Simulation summary

| Compound | Space group | Method | Result |
|---|---|---|---|
| Cs2RbMnCl6 | P21/c | r2SCAN+rVV10 | calculated E_gap 0.33 eV |
| MnCu4Te2 | R-3m | r2SCAN+rVV10 | formation energy -0.04 eV atom⁻¹ |
| LiCrVO6 | I-4 | the learned potential PET-OMATPES, at its own relaxed structure and not DFT's | volume from machine-learning force field relaxation without DFT refinement 21.68 Å³ per atom; ΔEf (MLIP-only relaxation) -2.072 eV atom⁻¹; energy above the convex hull after relaxation with a machine-learned potential alone 76 meV per atom |
| Ca3Al2N4 | C2/c | DFT (r2SCAN) | r2SCAN electronic dielectric constant 5.06 |
| TlCl | R-3 | HSE06+D3 | net spin moment 0.00 μB/atom |
| Tm2Pt | Pnma | DFT-PBE | cell volume per atom 24.1 Å³ per atom |
| cupric molybdate-III | - | DFT (r2SCAN) | net spin moment 0.00 μB/atom |
| RhPtGe | Pnma | DFT (r2SCAN) | cell volume per atom 14.7 Å³ per atom |
| RbInBr2 | Pnma | G0W0 from r2SCAN | offset of the lowest direct bandgap above the fundamental bandgap in one-shot GW before excitonic corrections 0.32 eV |
| Mn5O8 | C2/m | hybrid DFT (HSE06) | formation energy -1.81 eV atom⁻¹ |
| calcium diiodide (CaI2) | P-3m1 | vdW-DF3-opt2 | cell volume per atom 39.3 Å³ per atom |
| MgNi2Pb | Fm-3m | DFT (r2SCAN) | net spin moment 0.00 μB/atom |
| Sr2Cu3O4Br2 | I4/mmm | DFT (r2SCAN) | ρ_calc 4.85 g/cc; energy relative to competing phases 6 meV per atom; cohesive energy 4.33 eV atom⁻¹ |
| Cs3Rb(O2)2 | C2 | DFT (r2SCAN) | ρ_calc 4.51 g/cc; energy relative to competing phases 15 meV per atom; cohesive energy 2.89 eV atom⁻¹ |
| Pt2SeS4 | Cmcm | r2SCAN+rVV10 | formation energy -0.24 eV atom⁻¹ |
| NaLiFe2F6 | Pc | DFT (r2SCAN) | net spin moment 0.00 μB/atom |